{"formula": "an isolated pair of neutral Mn and Se atoms", "case": "lowest electronic state found, relative to the separate atoms", "xc": "scalar-relativistic LDA", "remark": "not checked against measurements", "E_int at R = 1.2 Å [eV]": 38.96, "E_int at R = 1.3 Å [eV]": 23.17, "E_int at R = 1.4 Å [eV]": 13.12, "E_int at R = 1.5 Å [eV]": 6.459, "E_int at R = 1.6 Å [eV]": 2.043, "E_int at R = 1.8 Å [eV]": -2.543}
{"formula": "single gas-phase pair of neutral Ne and Y atoms", "case": "lowest state found, E(AB) − E(A) − E(B)", "xc": "scalar-relativistic MP2", "remark": "not checked against measurements; less sure, as one determinant describes the pair poorly", "E_int at R = 0.9 Å [eV]": 103.8, "E_int at R = 1 Å [eV]": 68.40}
{"formula": "single gas-phase pair of neutral S and Pd atoms", "case": "lowest state found, E(AB) − E(A) − E(B)", "xc": "scalar-relativistic PBE0", "remark": "not checked against measurements", "E_int at R = 1.2 Å [eV]": 37.32, "E_int at R = 1.3 Å [eV]": 22.23, "E_int at R = 1.4 Å [eV]": 12.63, "E_int at R = 1.5 Å [eV]": 6.449, "E_int at R = 1.6 Å [eV]": 2.494, "E_int at R = 1.8 Å [eV]": -1.456}
{"formula": "single gas-phase pair of neutral Ge and Sb atoms", "case": "lowest state found, E(AB) − E(A) − E(B)", "xc": "scalar-relativistic r2SCAN", "remark": "not checked against measurements", "E_int at R = 2.2 Å [eV]": -2.342}
{"formula": "single gas-phase pair of neutral Zr and Xe atoms", "case": "lowest state found, E(AB) − E(A) − E(B)", "xc": "scalar-relativistic r2SCAN", "remark": "not checked against measurements", "E_int at R = 0.8 Å [eV]": 634.2, "E_int at R = 0.9 Å [eV]": 408.9, "E_int at R = 1 Å [eV]": 275.0}
{"formula": "single gas-phase pair of neutral He and Tl atoms", "case": "lowest state found, E(AB) − E(A) − E(B)", "xc": "scalar-relativistic MP2", "remark": "not checked against measurements", "E_int at R = 0.1 Å [eV]": 9835.8, "E_int at R = 0.125 Å [eV]": 6694.0, "E_int at R = 0.15 Å [eV]": 4757.8, "E_int at R = 0.2 Å [eV]": 2643.4, "E_int at R = 0.25 Å [eV]": 1632.6, "E_int at R = 0.3 Å [eV]": 1084.2}
{"formula": "single gas-phase pair of neutral B and Sb atoms", "case": "lowest state found, E(AB) − E(A) − E(B)", "xc": "scalar-relativistic r2SCAN", "remark": "not checked against measurements", "E_int at R = 0.4 Å [eV]": 1016.0, "E_int at R = 0.45 Å [eV]": 753.6, "E_int at R = 0.5 Å [eV]": 567.3, "E_int at R = 0.6 Å [eV]": 325.9, "E_int at R = 0.7 Å [eV]": 191.8, "E_int at R = 0.8 Å [eV]": 117.1}
{"formula": "single gas-phase pair of neutral F and Mn atoms", "case": "lowest state found, E(AB) − E(A) − E(B)", "xc": "scalar-relativistic Hartree-Fock", "remark": "not checked against measurements", "E_int at R = 0.9 Å [eV]": 54.63, "E_int at R = 1 Å [eV]": 35.47, "E_int at R = 1.1 Å [eV]": 21.10, "E_int at R = 1.2 Å [eV]": 11.78, "E_int at R = 1.3 Å [eV]": 5.813, "E_int at R = 1.4 Å [eV]": 1.673}
{"formula": "single gas-phase pair of neutral Co and Rh atoms", "case": "lowest state found, E(AB) − E(A) − E(B)", "xc": "scalar-relativistic LDA", "remark": "not checked against measurements", "E_int at R = 0.3 Å [eV]": 7780.9, "E_int at R = 0.35 Å [eV]": 5223.2, "E_int at R = 0.4 Å [eV]": 3620.8, "E_int at R = 0.45 Å [eV]": 2584.4, "E_int at R = 0.5 Å [eV]": 1896.7, "E_int at R = 0.6 Å [eV]": 1008.7}
{"formula": "single gas-phase pair of neutral Ru and Cs atoms", "case": "lowest state found, E(AB) − E(A) − E(B)", "xc": "scalar-relativistic CCSD(T)", "remark": "not checked against measurements", "E_int at R = 0.35 Å [eV]": 9007.1, "E_int at R = 0.4 Å [eV]": 6228.2, "E_int at R = 0.45 Å [eV]": 4504.7, "E_int at R = 0.5 Å [eV]": 3346.4, "E_int at R = 0.6 Å [eV]": 1905.1, "E_int at R = 0.7 Å [eV]": 1103.5}
{"formula": "an isolated pair of neutral Ar and Sn atoms", "case": "lowest electronic state found, relative to the separate atoms", "xc": "scalar-relativistic MP2", "remark": "not checked against measurements", "E_int at R = 1.2 Å [eV]": 71.71, "E_int at R = 1.3 Å [eV]": 49.65, "E_int at R = 1.4 Å [eV]": 34.24, "E_int at R = 1.5 Å [eV]": 23.55, "E_int at R = 1.6 Å [eV]": 16.18, "E_int at R = 1.8 Å [eV]": 7.658}
{"formula": "single gas-phase pair of neutral O and Nb atoms", "case": "lowest state found, E(AB) − E(A) − E(B)", "xc": "scalar-relativistic ωB97M-V", "remark": "not checked against measurements", "E_int at R = 0.15 Å [eV]": 10769.2, "E_int at R = 0.2 Å [eV]": 6335.6, "E_int at R = 0.25 Å [eV]": 4001.8, "E_int at R = 0.3 Å [eV]": 2622.0, "E_int at R = 0.35 Å [eV]": 1781.0, "E_int at R = 0.4 Å [eV]": 1253.1}